First-principles data

a Ga monomer on Ru(0001) was studied in transition-state theory on r²SCAN+rVV10 (remark: this method missed its lab check on barriers; the program warned about an electronic state; only a scale, as the barrier is under 3 kT), where its per-path rate constant for hopping in the lowest-barrier direction at 400 °C equals 1.2e+11 s⁻¹.
a Ga monomer on Au(100) was studied in transition-state theory on RPBE with r²SCAN+rVV10's prefactor (remark: the same calculation in r2SCAN+rVV10 missed its lab check on barriers), where its per-path rate constant for hopping in the lowest-barrier direction at 25 °C equals 460000 s⁻¹, its per-path rate constant for hopping in the lowest-barrier direction at 100 °C equals 1.1e+07 s⁻¹, its per-path rate constant for hopping in the lowest-barrier direction at 250 °C equals 4.5e+08 s⁻¹ and its per-path rate constant for hopping in the lowest-barrier direction at 400 °C equals 3.5e+09 s⁻¹.
Within transition-state theory on r²SCAN+rVV10, a single W adatom on the Mo(110) surface alloy with 25 at.% Ag in the outermost layer (remark: not checked against measurements; the adatom is metastable, as it's lower once it enters or rearranges the surface; the added element's arrangement is assumed) is found to have a per-path rate constant for hopping in the lowest-barrier direction at 25 °C of 3.2e-17 s⁻¹, a per-path rate constant for hopping in the lowest-barrier direction at 100 °C of 2e-11 s⁻¹, a per-path rate constant for hopping in the lowest-barrier direction at 250 °C of 8.4e-05 s⁻¹ and a per-path rate constant for hopping in the lowest-barrier direction at 400 °C of 0.39 s⁻¹.
Within transition-state theory on RPBE with PBEsol's prefactor, an isolated Ag adatom on Pt(111) under 1.5% biaxial tensile strain (remark: not checked against measurements; only a scale, as the barrier is under 3 kT) is found to have a per-path rate constant for hopping in the lowest-barrier direction at 250 °C of 1.5e+11 s⁻¹ and a per-path rate constant for hopping in the lowest-barrier direction at 400 °C of 2.6e+11 s⁻¹.